{"formula": "shandite-type In2Ni3Se2", "xc": "r2SCAN", "plasma energy (a) [eV]": 3.5, "plasma energy (c) [eV]": 2.5}
{"formula": "HfZrC2", "sg": "P4/mmm", "xc": "PBEsol+SOC", "plasma energy [eV]": 3.1, "root mean square Fermi speed [×10⁶ m/s]": 0.61, "states of both spins at Fermi level [per eV per atom]": 0.13, "electron phonon coupling lambda": 0.16, "transport electron phonon coupling": 0.19, "phonon energy below which half of the transport coupling lies [meV]": 58}